Calculated properties

crystal & symmetry & functional & result \\
\hline
AgPPd$_5$ & P4/mmm & DFT-r2SCAN & compliances at 0 K (S11 + S12) 4.13 1/TPa; compliances at 0 K (S13) -2.20 1/TPa; compliances at 0 K (S33) 6.77 1/TPa \\
ordered Ga$_{0.5}$Al$_{0.5}$P & R3m & DFT-r2SCAN & compliances at 0 K (S11 + S12) 4.95 1/TPa; compliances at 0 K (S13) -1.14 1/TPa; compliances at 0 K (S33) 6.09 1/TPa \\
Zr5Sn3B & P63/mcm & DFT-r2SCAN & compliances at 0 K (S11 + S12) 3.76 1/TPa; compliances at 0 K (S13) -1.06 1/TPa; compliances at 0 K (S33) 5.43 1/TPa \\
BaSnSi3O9 & P-6c2 & DFT-r2SCAN & compliances at 0 K (S11 + S12) 5.30 1/TPa; compliances at 0 K (S13) -2.21 1/TPa; compliances at 0 K (S33) 6.86 1/TPa \\
fct FePt & - & DFT-r2SCAN & compliances at 0 K (S11 + S12) 3.45 1/TPa; compliances at 0 K (S13) -1.86 1/TPa; compliances at 0 K (S33) 5.22 1/TPa \\
Th2S3-type Ti2O3 & Pnma & r2SCAN+U & compliances at 0 K (S11) 2.69 1/TPa; compliances at 0 K (S22) 3.10 1/TPa; compliances at 0 K (S33) 3.58 1/TPa; compliances at 0 K (S12) -0.24 1/TPa; compliances at 0 K (S13) -1.05 1/TPa; compliances at 0 K (S23) -0.90 1/TPa \\
NiSi$_3$Y & Cmmm & DFT-r2SCAN & compliances at 0 K (S11) 4.39 1/TPa; compliances at 0 K (S22) 3.55 1/TPa; compliances at 0 K (S33) 4.93 1/TPa; compliances at 0 K (S12) -0.86 1/TPa; compliances at 0 K (S13) -0.69 1/TPa; compliances at 0 K (S23) -0.82 1/TPa \\
CrNiO$_4$ & Cmcm & r2SCAN+U & compliances at 0 K (S11) 5.58 1/TPa; compliances at 0 K (S22) 8.89 1/TPa; compliances at 0 K (S33) 10.8 1/TPa; compliances at 0 K (S12) -1.88 1/TPa; compliances at 0 K (S13) -2.72 1/TPa; compliances at 0 K (S23) -1.51 1/TPa \\
ordered Ga$_{0.5}$Al$_{0.5}$Sb & P$\bar{4}$m2 & r2SCAN+rVV10 & compliances at 0 K (S11 + S12) 11.1 1/TPa; compliances at 0 K (S13) -5.17 1/TPa; compliances at 0 K (S33) 16.3 1/TPa \\
Y5Si3 & P63/mcm & DFT-r2SCAN & compliances at 0 K (S11 + S12) 5.11 1/TPa; compliances at 0 K (S13) -1.44 1/TPa; compliances at 0 K (S33) 9.18 1/TPa \\
Mo$_3$Ni$_2$O$_8$ & P6$_3$mc & r2SCAN+U & compliances at 0 K (S11 + S12) 2.52 1/TPa; compliances at 0 K (S13) -1.14 1/TPa; compliances at 0 K (S33) 4.93 1/TPa \\
MgNi2O4 & I41/a & r2SCAN+U & compliances at 0 K (S11 + S12) 6.41 1/TPa; compliances at 0 K (S13) -4.21 1/TPa; compliances at 0 K (S33) 9.89 1/TPa \\
FePZr & Pnma & DFT-r2SCAN & compliances at 0 K (S11) 4.36 1/TPa; compliances at 0 K (S22) 5.14 1/TPa; compliances at 0 K (S33) 5.20 1/TPa; compliances at 0 K (S12) -1.86 1/TPa; compliances at 0 K (S13) -0.57 1/TPa; compliances at 0 K (S23) -1.67 1/TPa \\
β-FeSe & P4/nmm & r2SCAN+rVV10 & compliances at 0 K (S11 + S12) 11.4 1/TPa; compliances at 0 K (S13) -5.65 1/TPa; compliances at 0 K (S33) 41.7 1/TPa \\
orthorhombic CaVO3 & Pnma & r2SCAN+U & compliances at 0 K (S11) 4.54 1/TPa; compliances at 0 K (S22) 4.26 1/TPa; compliances at 0 K (S33) 4.27 1/TPa; compliances at 0 K (S12) -1.38 1/TPa; compliances at 0 K (S13) -1.51 1/TPa; compliances at 0 K (S23) -0.87 1/TPa \\
CuAu-ordered CuInS$_2$ & P$\bar{4}$m2 & DFT-r2SCAN & compliances at 0 K (S11 + S12) 12.6 1/TPa; compliances at 0 K (S13) -8.29 1/TPa; compliances at 0 K (S33) 21.7 1/TPa \\
hexagonal B$_2$Ti & - & DFT-r2SCAN & compliances at 0 K (S11 + S12) 1.47 1/TPa; compliances at 0 K (S13) -0.31 1/TPa; compliances at 0 K (S33) 2.33 1/TPa \\
ordered Hg$_{0.5}$Cd$_{0.5}$Te & P$\bar{4}$m2 & r2SCAN+rVV10 & compliances at 0 K (S11 + S12) 26.9 1/TPa; compliances at 0 K (S13) -19.1 1/TPa; compliances at 0 K (S33) 46.3 1/TPa \\
CSiTa$_3$ & Cmcm & DFT-r2SCAN & compliances at 0 K (S11) 3.87 1/TPa; compliances at 0 K (S22) 4.34 1/TPa; compliances at 0 K (S33) 2.63 1/TPa; compliances at 0 K (S12) -1.80 1/TPa; compliances at 0 K (S13) -0.80 1/TPa; compliances at 0 K (S23) -0.82 1/TPa \\
CaInRh & Pnma & DFT-r2SCAN & compliances at 0 K (S11) 13.1 1/TPa; compliances at 0 K (S22) 23.1 1/TPa; compliances at 0 K (S33) 17.7 1/TPa; compliances at 0 K (S12) -4.37 1/TPa; compliances at 0 K (S13) -3.03 1/TPa; compliances at 0 K (S23) -12.9 1/TPa \\
distorted-rutile NbO$_2$ & I4$_1$/a & DFT-r2SCAN & compliances at 0 K (S11 + S12) 2.79 1/TPa; compliances at 0 K (S13) -1.24 1/TPa; compliances at 0 K (S33) 3.70 1/TPa \\
B$_2$Mn$_5$Si & I4/mcm & DFT-r2SCAN & compliances at 0 K (S11 + S12) 2.91 1/TPa; compliances at 0 K (S13) -1.07 1/TPa; compliances at 0 K (S33) 5.21 1/TPa \\
211 MAX phase AlCTa$_2$ & - & DFT-r2SCAN & compliances at 0 K (S11 + S12) 2.60 1/TPa; compliances at 0 K (S13) -0.99 1/TPa; compliances at 0 K (S33) 3.66 1/TPa \\
O$_{25}$P$_6$Si$_5$ & R$\bar{3}$ & DFT-r2SCAN & compliances at 0 K (S11 + S12) 6.76 1/TPa; compliances at 0 K (S13) -1.91 1/TPa; compliances at 0 K (S33) 5.73 1/TPa \\
Hf$_3$Ni$_2$Si$_3$ & Cmcm & DFT-r2SCAN & compliances at 0 K (S11) 4.78 1/TPa; compliances at 0 K (S22) 5.88 1/TPa; compliances at 0 K (S33) 3.87 1/TPa; compliances at 0 K (S12) -2.43 1/TPa; compliances at 0 K (S13) -0.49 1/TPa; compliances at 0 K (S23) -1.49 1/TPa \\
Ga-I & - & DFT-r2SCAN & compliances at 0 K (S11) 14.1 1/TPa; compliances at 0 K (S22) 7.76 1/TPa; compliances at 0 K (S33) 11.8 1/TPa; compliances at 0 K (S12) -2.14 1/TPa; compliances at 0 K (S13) -5.66 1/TPa; compliances at 0 K (S23) -0.89 1/TPa \\
Al$_6$Ge$_5$ & R$\bar{3}$c & DFT-r2SCAN & compliances at 0 K (S11 + S12) 5.97 1/TPa; compliances at 0 K (S13) -1.09 1/TPa; compliances at 0 K (S33) 6.25 1/TPa \\
Ni$_3$O$_8$V$_2$ & Cmce & r2SCAN+U & compliances at 0 K (S11) 5.80 1/TPa; compliances at 0 K (S22) 5.14 1/TPa; compliances at 0 K (S33) 5.52 1/TPa; compliances at 0 K (S12) -1.51 1/TPa; compliances at 0 K (S13) -1.64 1/TPa; compliances at 0 K (S23) -1.48 1/TPa \\
O$_7$SrV$_3$ & Pnma & r2SCAN+U & compliances at 0 K (S11) 59.6 1/TPa; compliances at 0 K (S22) 7.10 1/TPa; compliances at 0 K (S33) 6.59 1/TPa; compliances at 0 K (S12) -11.6 1/TPa; compliances at 0 K (S13) 0.44 1/TPa; compliances at 0 K (S23) -1.14 1/TPa \\
NiAl3 & Pnma & DFT-r2SCAN & compliances at 0 K (S11) 6.03 1/TPa; compliances at 0 K (S22) 5.37 1/TPa; compliances at 0 K (S33) 6.23 1/TPa; compliances at 0 K (S12) -1.44 1/TPa; compliances at 0 K (S13) -1.97 1/TPa; compliances at 0 K (S23) -1.30 1/TPa \\
copper magnesium vanadium oxide (CuMgVO4) & Cmcm, orthorhombic & DFT-r2SCAN & compliances at 0 K (S11) 5.49 1/TPa; compliances at 0 K (S22) 7.34 1/TPa; compliances at 0 K (S33) 6.91 1/TPa; compliances at 0 K (S12) -1.47 1/TPa; compliances at 0 K (S13) -0.92 1/TPa; compliances at 0 K (S23) -3.47 1/TPa \\
Gd$_3$O$_6$Sc & R$\bar{3}$ & DFT-r2SCAN & compliances at 0 K (S11 + S12) 4.88 1/TPa; compliances at 0 K (S13) -2.93 1/TPa; compliances at 0 K (S33) 8.79 1/TPa \\